DFT results

Q: What does ωB97M-V/SMD//B3LYP-D4 with no outer waters give for [Sb(C<sub>2</sub>O<sub>4</sub>)(OH)<sub>4</sub>]− in water (octahedral, singlet, ligand bound by 2 carboxyl O; ligand, in any protonation state: oxalate)?
A: The net atomic charge of antimony from intrinsic atomic orbitals is 2.42 e, the q<sub>IAO</sub>(oxalate) is -1.36 e, the mean IAO fragment charge per hydroxido ligand is -0.51 e and the partial charge on the most positive H atom from intrinsic atomic orbital analysis is 0.408 e.